DFT results

amorphous In-Ga mixed oxide with a molar In-to-Ga ratio of 1:1, O atom (bonded to 3 In and 1 Ga; 3.92 Å from the defect) at interstitial H (charge +1; as a hydroxyl; nearest metals Ga at 2.5 Å, Ga at 2.7 Å, In at 2.7 Å, In at 2.7 Å and Ga at 2.8 Å) / HSE06 on r²SCAN geometries (remark: such values missed their lab check; a learned potential made the glass) / quadrupole coupling C_Q of ¹⁷O: -3.86 MHz
Mo (Im-3m), under a constant hydrostatic pressure of 4 GPa, in shear on (112) along [-1-11], other stresses relaxed, stress and strain counted from the hydrostatic state / DFT (PBEsol) / true shear stress (at 19.2% shear strain): 16.8 GPa / true shear stress (at 21% shear strain): 16.1 GPa
amorphous SiO2 surface with a coverage of 4.1 OH/nm², etch step (*O)3SiF + H2(g) → (*O)2SiHF + *OH (H2 breaking the Si-O back bond), site: Si, initial bonds: F 1.58 Å, O 1.60 Å, O 1.61 Å, O 1.63 Å, bond broken: 1.63 Å, cell area: 1.45 nm² / transition-state theory on rev-vdW-DF2//r²SCAN+rVV10 (remark: r2SCAN+rVV10 missed its lab check on barriers; one patch of a glass that a learned potential made; one site of one small amorphous model; the reference surface relaxed to a lower form; the surface is metastable, as it has a lower form) / log10 of the rate of crossing the barrier in s⁻¹ (from the gas at 1 Torr, per free site, 25 °C): -35.2 / log10 of the rate of crossing the barrier in s⁻¹ (from the gas at 1 Torr, per free site, 250 °C): -18.5 / log10 of the rate of crossing the barrier in s⁻¹ (from the gas at 1 Torr, per free site, 600 °C): -9.6
Si(111) capped by a monolayer of H, one on each topmost Si, etch step (*Si)GeH2F + HF(g) → *SiH + GeH2F2(g) (HF breaking the last Ge-Si back bond), surface unit cell of 1.15 nm² / r²SCAN+rVV10 / length of the new Si-H bond in the product: 1.50 Å
amorphous InGaZnO4 (cooled at 3 K/ps), O atom (neighbours Ga at 1.86 Å (which has 4 O), Ga at 1.99 Å (5 O), In at 2.23 Å (5 O), In at 2.28 Å (5 O); 2.23 Å from the defect) at an O vacancy holding one H (charge -1; as H on metal; the missing O was bonded to 3 In; nearest metals In at 1.6 Å, In at 2.1 Å, In at 2.2 Å, Ga at 2.9 Å and Ga at 3.5 Å) / LAK on r²SCAN geometries (remark: such values missed their lab check; a learned potential made the glass; metals trap two of the electrons, and in HSE06 such forms are almost never as stable as charge +1) / quadrupole coupling C_Q of ¹⁷O: -2.97 MHz / field-gradient asymmetry η: 0.66
native copper oxide modeled as Cu2O(100) with 5.6 bridging OH nm⁻², reaction MoCl5 → MoCl4* + Cl*, 1.43 nm² surface unit cell / r²SCAN+rVV10 (remark: the product is barely a minimum) / length of the new Mo-O bond in the product: 2.01 Å / length of the new Cl-Cu bond in the product: 2.48 Å
hafnium zirconate (HfZrO4) (Pc, No. 7), oxygen monovacancy complexed with a carbon-for-oxygen substitution (VO–CO), polar orthorhombic phase, Hf and Zr in alternate (001) planes, charge +3, spin 1/2, on the O site with 1 Hf and 2 Zr at a mean 2.11 Å and the O site with 2 Hf and 1 Zr at a mean 2.11 Å, about C1 symmetry, nucleus: O with 2 Hf at 2.11 to 2.26 Å and 2 Zr at 2.15 to 2.29 Å, 2.64 Å from the atom with the most spin / DD-PBE0 on HSE06 geometries / isotropic ¹⁷O hyperfine coupling a: -12.0 MHz / axial ¹⁷O hyperfine coupling b (A∥ = a + 2b): -3.35 MHz / quadrupole coupling eQVzz/h of ¹⁷O: -1.21 MHz / net spin on the atom (in its Voronoi cell): 0.022 electrons
nickel monosilicide (NiSi) (Pnma, No. 62), chlorine hopping between interstitial positions, host Si pushed off its site and replaced by Cl in the relaxed initial state / DFT (r2SCAN) (remark: not checked against measurements; the small cell strains the interstitial, raising its energy; the small cell strains the saddle, raising its energy; an unconverged hop may be higher; a lower path may have been missed; reaching this path from the most stable site may cost more) / migration barrier for diffusion along [100] (without zero-point energy): 1.65 eV / migration barrier for diffusion along [100] (with zero-point energy): 1.67 eV